Computed values

In the lab, ZnIn2S4 (Fd-3m) shows a density of 4.74 g/cm³ (spinel, prepared at 40 kbar and 670 K, quenched). r2SCAN predicts that cubic ZIS has a density of 4.67 g/cm³, an energy relative to the most stable decomposition products of 0 meV atom⁻¹ and an energy of cohesion of 3.41 eV per atom.

r2SCAN gives PdK2H4 (I4/mmm) an ε∞ (r2SCAN) of 2.74.

diffusion Monte Carlo on cohesion (with LDA's fixed nodes, against r2SCAN+rVV10) predicts that potassium chlorate(VII) (Pnma) has a DMC correction to E_coh of -0.22 eV per atom.

PBE predicts that KBBr4 (Pmn21) has a magnetic moment per atom of 0.0 μB per atom.